Simulation summary

CaCu₂Sn₂ [#12]; PBEsol; Debye temperature (elastic) 263.2 K
KAu2SbSe4 [I-42m]; r2SCAN (remark: doubtful: it relaxed to a cell whose proportions differ from the given one's by over 8%; without LO-TO splitting); highest-frequency Γ mode without LO–TO splitting 230 cm-1
InAl2P2Sb [Imm2]; PBEsol; atomic volume 24.5 A^3/atom
O₃SrZn₂ [#71]; SevenNet-0 (machine-learned potential); ΔH_f -1.86 eV per atom
Al₇Ba₂Sn [#115]; LDA; D(E) averaged from about 0.2 eV below to about 0.2 eV above E_F 0.280 states/eV per atom
AgF₆Fr₂Ga [#225], (111) biaxial strain, ε = +0.75%; PBEsol (remark: without LO-TO splitting); highest-frequency Γ mode without LO–TO splitting 480 cm-1
HfTi5C6 [P-3m1]; MS-B86bl; D(E) averaged from about 0.4 eV below to about 0.4 eV above E_F 0.144 states/eV per atom
Sc₂Se₃ (scandium(III) selenide) [#62], (001) biaxial strain, ε = +1.5%; r2SCAN; atomic volume 21.6 A^3/atom
ScLiGa2 [R-3m], on the lattice of ScCuGa2; PBEsol; D(E) averaged from about 0.2 eV below to about 0.2 eV above E_F 0.380 states/eV per atom; mean magnitude of the group velocity on the Fermi surface 5.563 10⁵ m/s; direction-averaged Drude plasma frequency 4.482 eV; Drude ħω_p (ab-plane component) 4.417 eV; unscreened plasma frequency along c 4.611 eV; direction-averaged ρλ 14.88 10⁻¹⁶ Ω m²
CdF₁₀HgIn₂ [#2]; HSE06 (remark: doubtful); direction-averaged hole mass m_h (harmonic mean) 3.684 mₑ
Hf5CN4 [I4/m], at 6 GPa; r2SCAN; lowest Γ-point phonon frequency excluding acoustic modes (imaginary reported as negative) 124.5 cm-1
ordered MgS₀.₂Se₀.₈ [#139]; PBEsol (remark: without LO-TO splitting); highest-frequency Γ mode without LO–TO splitting 317 cm-1
CsYTeSe [R3m]; GW (G0W0 from PBEsol); calculated electronic band gap 2.46 eV
Pt₂Se₇TeZr₂ [#156]; r²SCAN+D3(BJ); lattice parameter a 3.789 Å; c-axis length 23.12 Å; D_calc 7.237 g cm⁻³; average distance from each atom to its closest neighbor 2.621 Å; shortest Zr–neighbor distance in the first coordination shell 2.687 Å; longest Zr bond length in the first coordination shell 2.696 Å
AlAu₆Ta [#123], at the lattice parameters of TaPt₆Al; HSE06 (remark: without LO-TO splitting); highest-frequency Γ mode without LO–TO splitting 264 cm-1
TaP₂ (tantalum diphosphide) [#71]; HSEsol; D(E) averaged from about 0.2 eV below to about 0.2 eV above E_F 0.074 states/eV per atom